Formula & Case & Method & Remark & Result \\
\hline
p(2×2) asymmetric-dimer reconstruction of clean Ge(100) & Al atom (in AlCl2; bonded to 2 Cl, and to 2 Ge of the surface) of the adsorbed product of the step AlCl3 → AlCl2* + Cl*, adsorbed at an areal density of 0.78/nm² & HSE06 ΔSCF on r2SCAN+rVV10 geometries & not checked against measurements; the product may have lower forms & core-level Al 2p3/2 binding-energy shift (relative to Al bonded to 3 Cl in gaseous AlCl3) -4.36 eV \\
a-HfO₂ (6.7 OH/nm²) & Al atom (bonded to C and 2 Cl, and to 2 O of the surface) of intact adsorbed AlMeCl2, adsorbed at an areal density of 0.84/nm² & PBEsol ΔSCF on r2SCAN+rVV10 geometries & not checked against measurements; one small patch, and a learned potential made the glass; partly dissociated, with a bond stretched by over 18% & core-level Al 2p3/2 binding-energy shift (relative to Al bonded to C and 2 Cl in gaseous AlMeCl2) -3.04 eV \\
bare amorphous Al2O3 & surface Al atom (bonded to 5 O; 2.4 Å below the adsorbate-free surface's top heavy atom) beside intact adsorbed ZrCl4, coverage 0.90 per nm² & HSE06 ΔSCF on r2SCAN+rVV10 geometries & its lab check passed, but had no case like this; one small patch, and a learned potential made the glass; at best metastable, as a reacted form is lower & core-level Al 2p3/2 binding-energy shift (relative to the substrate's own line) 0.28 eV \\
H/Ru(0001) (1 ML, fcc hollow) & Al atom (bonded to 3 H and N, and to 3 Ru of the surface) of intact adsorbed AlH3(NMe3), adsorbed at an areal density of 0.99/nm² & RPBE ΔSCF on r2SCAN+rVV10 geometries & not checked against measurements & core-level Al 2p3/2 binding-energy shift (relative to Al bonded to 3 H and N in gaseous AlH3(NMe3), after adding the adsorbate-free surface's work function) -0.46 eV \\